Simulation summary

HSE06 on r²SCAN+rVV10 geometries run on layered hexagonal Al0.75Sc0.25N alloyed with La (8.33% of the cation sublattice), flat layers imposed, Al32Sc12La4N48 SQS supercell, one configuration, coherent with wurtzite (0001) at -1% biaxial strain (remark: not checked against measurements) finished: energy relative to the wurtzite film = 401.9 meV per formula unit
r²SCAN+rVV10 run on layered hexagonal Al0.75Sc0.25N alloyed with B (8.33% of the cation sublattice), flat layers imposed, Al32Sc12B4N48 SQS supercell, one configuration, coherent with wurtzite (0001) at +1% biaxial strain (remark: not checked against measurements) finished: energy relative to the wurtzite film = 172.3 meV per formula unit
LDA run on layered hexagonal (held flat) GaN with Lu on 8.33% of the cation sites, clamped to the wurtzite phase's (0001) plane at +1% biaxial strain, one quasi-random Ga44Lu4N48 cell (remark: not checked against measurements) finished: energy relative to the wurtzite film = 462.7 meV per formula unit
RPA@r²SCAN on r²SCAN+rVV10 geometries run on hexagonal layered AlN with the atomic layers fixed flat, εxx = εyy = 0% referred to the wurtzite phase's (0001) plane (remark: not checked against measurements) finished: energy relative to the wurtzite film = 435.8 meV per formula unit
GGA-PBEsol run on layered hexagonal ZnO alloyed with Mg (33.3% of the cation sublattice), flat layers imposed, Zn32Mg16O48 SQS supercell, one configuration, coherent with wurtzite (0001) at +3% biaxial strain (remark: not checked against measurements) finished: energy relative to the wurtzite film = 64.0 meV per formula unit
GGA-PBEsol run on layered hexagonal Al0.75Sc0.25N alloyed with La (16.7% of the cation sublattice), flat layers imposed, Al28Sc12La8N48 SQS supercell, one configuration, coherent with wurtzite (0001) at 0% biaxial strain (remark: not checked against measurements) finished: energy relative to the wurtzite film = 271.1 meV per formula unit
LDA run on layered hexagonal GaN alloyed with Sc (25% of the cation sublattice), flat layers imposed, Ga36Sc12N48 SQS supercell, one configuration, coherent with wurtzite (0001) at -2% biaxial strain (remark: not checked against measurements) finished: energy relative to the wurtzite film = 505.4 meV per formula unit
r²SCAN+rVV10 run on layered hexagonal Al0.75Sc0.25N alloyed with Y (16.7% of the cation sublattice), flat layers imposed, Al28Sc12Y8N48 SQS supercell, one configuration, coherent with wurtzite (0001) at -2% biaxial strain (remark: not checked against measurements) finished: energy relative to the wurtzite film = 356.3 meV per formula unit
r²SCAN+rVV10 run on hexagonal layered ZnO with the atomic layers fixed flat, εxx = εyy = -1% referred to the wurtzite phase's (0001) plane (remark: not checked against measurements) finished: energy relative to the wurtzite film = 313.3 meV per formula unit
HSE06 on r²SCAN+rVV10 geometries run on layered hexagonal GaN alloyed with La (8.33% of the cation sublattice), flat layers imposed, Ga44La4N48 SQS supercell, one configuration, coherent with wurtzite (0001) at -1% biaxial strain (remark: not checked against measurements) finished: energy relative to the wurtzite film = 523.2 meV per formula unit
HSE06 on r²SCAN+rVV10 geometries run on layered hexagonal Al0.75Sc0.25N alloyed with Y (8.33% of the cation sublattice), flat layers imposed, Al32Sc12Y4N48 SQS supercell, one configuration, coherent with wurtzite (0001) at 0% biaxial strain (remark: not checked against measurements) finished: energy relative to the wurtzite film = 270.5 meV per formula unit
r²SCAN run on layered hexagonal (held flat) AlN with Sc on 33.3% of the cation sites, clamped to the wurtzite phase's (0001) plane at -1% biaxial strain, one quasi-random Al32Sc16N48 cell (remark: not checked against measurements) finished: energy relative to the wurtzite film = 310.8 meV per formula unit
GGA-PBEsol run on layered hexagonal AlN alloyed with La (16.7% of the cation sublattice), flat layers imposed, Al40La8N48 SQS supercell, one configuration, coherent with wurtzite (0001) at -2% biaxial strain (remark: not checked against measurements) finished: energy relative to the wurtzite film = 460.5 meV per formula unit
LDA run on layered hexagonal GaN alloyed with Sc (33.3% of the cation sublattice), flat layers imposed, Ga32Sc16N48 SQS supercell, one configuration, coherent with wurtzite (0001) at +2% biaxial strain (remark: not checked against measurements) finished: energy relative to the wurtzite film = 203.0 meV per formula unit
HSE06 on r²SCAN+rVV10 geometries run on layered hexagonal GaN alloyed with Sc (8.33% of the cation sublattice), flat layers imposed, Ga44Sc4N48 SQS supercell, one configuration, coherent with wurtzite (0001) at 0% biaxial strain (remark: not checked against measurements) finished: energy relative to the wurtzite film = 515.0 meV per formula unit
r²SCAN+rVV10 run on layered hexagonal GaN alloyed with La (16.7% of the cation sublattice), flat layers imposed, Ga40La8N48 SQS supercell, one configuration, coherent with wurtzite (0001) at 0% biaxial strain (remark: not checked against measurements) finished: energy relative to the wurtzite film = 448.6 meV per formula unit
r²SCAN run on layered hexagonal Al0.67Sc0.33N alloyed with B (16.7% of the cation sublattice), flat layers imposed, Al24Sc16B8N48 SQS supercell, one configuration, coherent with wurtzite (0001) at 0% biaxial strain (remark: not checked against measurements) finished: energy relative to the wurtzite film = 208.5 meV per formula unit
r²SCAN+rVV10 run on layered hexagonal AlN alloyed with Lu (16.7% of the cation sublattice), flat layers imposed, Al40Lu8N48 SQS supercell, one configuration, coherent with wurtzite (0001) at -3% biaxial strain (remark: not checked against measurements) finished: energy relative to the wurtzite film = 618.0 meV per formula unit
r²SCAN+rVV10 run on layered hexagonal (held flat) AlN with Sc on 8.33% of the cation sites, clamped to the wurtzite phase's (0001) plane at 0% biaxial strain, one quasi-random Al44Sc4N48 cell (remark: not checked against measurements) finished: energy relative to the wurtzite film = 379.1 meV per formula unit
HSE06 on r²SCAN+rVV10 geometries run on layered hexagonal AlN alloyed with Lu (8.33% of the cation sublattice), flat layers imposed, Al44Lu4N48 SQS supercell, one configuration, coherent with wurtzite (0001) at 0% biaxial strain (remark: not checked against measurements) finished: energy relative to the wurtzite film = 403.1 meV per formula unit
r²SCAN run on layered hexagonal (held flat) AlN with Gd on 8.33% of the cation sites, clamped to the wurtzite phase's (0001) plane at +2% biaxial strain, one quasi-random Al44Gd4N48 cell (remark: not checked against measurements) finished: energy relative to the wurtzite film = 294.7 meV per formula unit
HSE06 on r²SCAN+rVV10 geometries run on layered hexagonal Al0.67Sc0.33N alloyed with Ga (16.7% of the cation sublattice), flat layers imposed, Al24Sc16Ga8N48 SQS supercell, one configuration, coherent with wurtzite (0001) at -2% biaxial strain (remark: not checked against measurements) finished: energy relative to the wurtzite film = 410.1 meV per formula unit
GGA-PBEsol run on layered hexagonal GaN alloyed with Y (8.33% of the cation sublattice), flat layers imposed, Ga44Y4N48 SQS supercell, one configuration, coherent with wurtzite (0001) at 0% biaxial strain (remark: not checked against measurements) finished: energy relative to the wurtzite film = 480.9 meV per formula unit
r²SCAN+rVV10 run on layered hexagonal ZnO alloyed with Mg (66.7% of the cation sublattice), flat layers imposed, Mg32Zn16O48 SQS supercell, one configuration, coherent with wurtzite (0001) at 0% biaxial strain (remark: not checked against measurements) finished: energy relative to the wurtzite film = 134.8 meV per formula unit